| formula | case | method | remark | result |
|---|---|---|---|---|
| the aqueous oxidation of the Si-H bond of Si(SiH3)(PH2)(OH)-H (a cluster model of silicon with phosphorus) by H2O2 | 3 further explicit waters, etchant at 1 mol/L, multistep oxidation | PBE0-D3(BJ)/SMD//B3LYP-D4 | this method missed its lab check; the change with temperature is unreliable | log10 of the Eyring rate per bond in s⁻¹ (80 °C, 1 mol/L of etchant) -3.4 |
| aqueous cleavage of the Si-O bond of Si(OH)3-OSO2OH (a cluster model of SiO2 in sulfuric acid) by water (helped by H3PO4) | 3 additional explicit water molecules, 1 M etchant, associative mechanism | ωB97M-V/C-PCM//B3LYP-D4 | this method missed its lab check; the change with temperature is unreliable | log10 of the Eyring rate per bond in s⁻¹ (80 °C, 1 mol/L of etchant) 6.3; log10 of the Eyring rate per bond in s⁻¹ (160 °C, 1 mol/L of etchant) 6.2 |
| the aqueous cleavage of the Si-O bond of SiF3-OSiH3 (a cluster model of SiO2) by water | 3 further explicit waters, in pure water, associative path | DLPNO-CCSD(T)/CBS//B3LYP-D4 plus ωB97M-V/SMD solvation | this method missed its lab check; the change with temperature is unreliable | log10 of the Eyring rate per bond in s⁻¹ (80 °C, in pure water) 6.3; log10 of the Eyring rate per bond in s⁻¹ (160 °C, in pure water) 6.1 |
| Si-H bond oxidation by aqueous HO2⁻ (SiGe cluster model Si(GeH3)(SiH3)(OH)-H) | 3 additional explicit water molecules, 1 M etchant, stepwise oxidation | ωB97M-V/C-PCM//B3LYP-D4 | this method missed its lab check; the change with temperature is unreliable | log10 of the Eyring rate per bond in s⁻¹ (80 °C, 1 mol/L of etchant) 3.8 |
| aqueous-phase Si–H bond scission by HF in the native silicon oxide model cluster Si(OSiH3)(SiH3)2-H | 3 additional explicit water molecules, 1 M etchant, associative mechanism | DLPNO-CCSD(T)/CBS//B3LYP-D4 plus ωB97M-V/SMD solvation | this method missed its lab check; the change with temperature is unreliable | log10 of the Eyring rate per bond in s⁻¹ (80 °C, 1 mol/L of etchant) -1.2 |
| HF-mediated Ge–O cleavage of Ge(OH)3-OSi(OH)3 in water (cluster model for the oxide of SiGe) | 3 additional explicit water molecules, 1 M etchant, associative mechanism | ωB97M-V/C-PCM//B3LYP-D4 | this method missed its lab check; the change with temperature is unreliable | log10 of the Eyring rate per bond in s⁻¹ (80 °C, 1 mol/L of etchant) 6.5 |
| the aqueous cleavage of the Si-Si bond of Si(OH)3-SiH3 (a cluster model of silicon) by HF | 4 further explicit waters, etchant at 1 mol/L, associative path | r2SCAN-D4/SMD//B3LYP-D4 | this method missed its lab check; the change with temperature is unreliable | log10 of the Eyring rate per bond in s⁻¹ (80 °C, 1 mol/L of etchant) 1.9 |
| the aqueous cleavage of the Zr-O bond of Zr(OH)2F-OZr(OH)3 (a cluster model of ZrO2) by HF | 3 further explicit waters, etchant at 1 mol/L, a path on which the metal first binds the new group | ωB97M-V/C-PCM//B3LYP-D4 | this method missed its lab check; the change with temperature is unreliable; another path, with a much lower barrier, may be taken instead; the metal has fewer neighbors than in many solids, so may react far more easily than its film; the metal may hold too few waters; ωB97M-V's barriers on metals are below measured ones; forms with a further bridge, which can be much lower, were left out | log10 of the Eyring rate per bond in s⁻¹ (80 °C, 1 mol/L of etchant) 10.3 |
| the aqueous cleavage of the In-O bond of In(OH)2(H2O)-OSi(OH)3 (a cluster model of a silicate of In) by acid hydrolysis with H3O⁺ | 3 further explicit waters, etchant at 1 mol/L, hydrolysis | LC-ωPBE-D3(BJ)/SMD//B3LYP-D4 | this method missed its lab check; the change with temperature is unreliable; the metal has fewer neighbors than in many solids, so may react far more easily than its film; the metal may hold too few waters; ωB97M-V's barriers on metals are below measured ones; forms with a further bridge, which can be much lower, were left out | log10 of the Eyring rate per bond in s⁻¹ (80 °C, 1 mol/L of etchant) 6.6; log10 of the Eyring rate per bond in s⁻¹ (160 °C, 1 mol/L of etchant) 7.7 |
| the aqueous cleavage of the Si-C bond of Si(OH)3-CH2SiH3 (a cluster model of SiC or SiCO) by HF2⁻ | 3 further explicit waters, etchant at 1 mol/L, associative path | LC-ωPBE-D3(BJ)/SMD//B3LYP-D4 | this method missed its lab check; the change with temperature is unreliable | log10 of the Eyring rate per bond in s⁻¹ (80 °C, 1 mol/L of etchant) -12.5 |
| aqueous Si–Ge oxidation reaction between H2O2 and the Si(GeH3)3–GeH3 molecular cluster model of SiGe | 3 additional explicit water molecules, 1 M etchant, stepwise oxidation | PBE0-D3(BJ)/SMD//B3LYP-D4 | this method missed its lab check; the change with temperature is unreliable; ωB97M-V's barriers for Ge and SiGe are far above those from measured etch rates | log10 of the Eyring rate per bond in s⁻¹ (80 °C, 1 mol/L of etchant) -7.7 |
| cleavage of the Zn–O bond of the Zn(OH)(H2O)2–OZn(OH)(H2O)2 cluster by H3PO4 in aqueous solution (model of In, Ga, Zn or Sn oxide, e.g. IGZO or ITO) | 3 added explicit waters, c(etchant) = 1 mol/L, via initial addition of the new group to the metal | ωB97M-V/C-PCM//B3LYP-D4 | this method missed its lab check; the change with temperature is unreliable; the metal has fewer neighbors than in many solids, so may react far more easily than its film; the metal may hold too few waters; ωB97M-V's barriers on metals are below measured ones; forms with a further bridge, which can be much lower, were left out | log10 of the Eyring rate per bond in s⁻¹ (80 °C, 1 mol/L of etchant) 7.1; log10 of the Eyring rate per bond in s⁻¹ (160 °C, 1 mol/L of etchant) 8.1 |